Formula; Space group; System; Functional; Remark; Result
O_i in amorphous InGaZnO4 with a low mass density of 5.24 g/cm³; -; local structure when q = 0: peroxide unit, one O bound to Zn/In at 2.11/2.21 Å, the other to Ga/In at 1.90/2.25 Å; DD-PBE0; "a learned potential made the glass; not checked against measurements, and a related check on crystals missed; a single hole may be bound too weakly; one site in one model"; correlation energy U including structural relaxation -0.39 eV
half-monolayer (2×1) phase of O in triply coordinated sites on Mo(110); -; "C atom (in C2H6N; bonded to 3 H and N; one of 2 alike) of the adsorbed product of the step SiMe3(NMe2) → SiMe3* + NMe2*, adsorbed at a surface density of 0.89 × 10¹⁴ per cm²"; RPBE ΔSCF on r2SCAN+rVV10 geometries; "its lab check passed, but had no case like this; the product may have lower forms"; C 1s binding energy (referenced to the Fermi level, calibrated to one measured line) 285.16 eV
amorphous SiO2 with 4.1 OH per nm²; -; "reaction Mo(cht)(CO)3 → Mo(cht)(CO)2* + CO (Mo(cht)(CO)3 = tricarbonyl(cycloheptatriene)molybdenum) at a full inhibitor layer of butylphosphonic acid (bound by BuPO3H2 + OH* → PC4H10O3* + H2O; 3.4 per nm²), less one molecule per cell,, 1.45 nm² cell"; rev-vdW-DF2//r2SCAN+rVV10; "not checked against measurements; a spectator ligand has slipped on or left its metal; one patch of a glass that a learned potential made; the slab has a lower form"; "reaction energy with the products still adsorbed, referenced to the separated reactants 1.54 eV; reaction energy to the fully separated products, referenced to the separated reactants 1.68 eV"
CHCCHC on Ru(10-11); -; -; rev-vdW-DF2; this method missed its lab check; formation energy (reference species: CH4(g), H2(g)) 3.28 eV
amorphous HfO2 bearing 6.7 OH groups per square nanometer; -; "surface Hf atom (bonded to 6 O, and to C of the adsorbate; 3.2 Å below the adsorbate-free surface's top heavy atom) beside intact adsorbed 1,3-dimethylimidazol-2-ylidene, adsorbed at a surface density of 0.84 × 10¹⁴ per cm²"; r2SCAN ΔSCF on r2SCAN+rVV10 geometries; "its lab check passed, but had no case like this; one small patch, and a learned potential made the glass; less sure for a transition metal in a compound"; "Hf 4f7/2 binding energy shift relative to the substrate peak 0.14 eV; Hf 4f7/2 initial-state shift vs. the substrate line 0.11 eV; relaxation contribution to the Hf 4f7/2 chemical shift with respect to the substrate peak 0.03 eV"
diamond cubic Si; Fd-3m; N on Si's site, in its lowest form at each charge; HSE06 hybrid DFT; -; "defect level E(+1/0) − E_v, hydrostatic strain with ΔV/V₀ = -1.5% 0.546 eV; defect level E(+1/0) − E_v, hydrostatic strain with ΔV/V₀ = +1.5% 0.409 eV; charge transition level ε(+1/0) relative to the VBM at -2% biaxial strain in the (001) plane, most favorable defect orientation 0.481 eV; charge transition level ε(+1/0) relative to the VBM at +2% biaxial strain in the (001) plane, most favorable defect orientation 0.182 eV; defect level E(+1/0) − E_v in the most stable orientation, uniaxially stressed along [110] to -1% strain 0.371 eV; defect level E(+1/0) − E_v in the most stable orientation, uniaxially stressed along [110] to +1% strain 0.347 eV"
bare bixbyite In2O3(111); -; "surface In atom (bonded to 4 O, and to Cl of the adsorbate; 1.0 Å below the adsorbate-free surface's top heavy atom) beside reacted MoO2Cl2 (split into ClMoO2 (on In and O) and Cl (on In)), coverage 0.56 per nm²"; PBEsol ΔSCF on r2SCAN+rVV10 geometries; "its lab check passed, but had no case like this; other products may be lower"; In 3d5/2 binding energy shift relative to the substrate peak 0.55 eV
aqueous reaction H3PO4 + Zn(OH)(OGa(OH)2(H2O))(H2O)2 → Zn(OH)(OP(O)(OH)2)(H2O)2 + Ga(OH)3(H2O); -; 1 mol dm⁻³ in pure water, undissociated forms, no explicit solvent; PBE0-D3(BJ)/SMD//B3LYP-D4; checked against only a few measurements; free-energy change ΔG from reactants to products at 25 °C -5.7 kJ mol⁻¹
clean W(110); -; "reaction MoCl5 → MoCl4* + Cl* at a full inhibitor layer of trimethoxy(propyl)silane (bound by Si(nPr)(OMe)3 → SiC5H13O2* + CH2O* + ½ H2; 2.0 per nm²), in-plane cell area 1.48 nm²"; rev-vdW-DF2//r2SCAN+rVV10; "not checked against measurements; an unconfirmed saddle; the reference layer relaxed to a lower form"; "ΔE_TS (vs. separated reactants) -1.59 eV; E_a from the adsorbed state 0.79 eV; ΔE_TS, inhibited minus uninhibited surface, each at its best site 4.55 eV"